| Crystal | Case | Functional | Result |
|---|---|---|---|
| silicon-doped wurtzite AlN (6.25% of the cation sites) with 2.08% compensating cation vacancies | film orientation (0001), biaxial strain -3%, one Al₄₄Si₃N₄₈ SQS, switching path: uniform, via layered hexagonal | r2SCAN+rVV10 | average volume per cation in the transition-state structure 18.24 Å3; ratio of lattice constants c/a at the transition state 1.557; computed Eg (at the transition state) 4.03 eV |
| polar orthorhombic (Pca21) Hf₀.₅Zr₀.₅O₂ with Zn on 3.12% of the cation sites and compensating vacancies on 1.56% of the O sites | (111) film, -2% biaxial strain, Zr₁₆Hf₁₅ZnO₆₃ SQS cell, homogeneous polarization switching via Pbcm with O crossing the cation planes | r2SCAN+rVV10 | average volume per cation in the transition-state structure 32.29 Å3; computed Eg (at the transition state) 3.78 eV |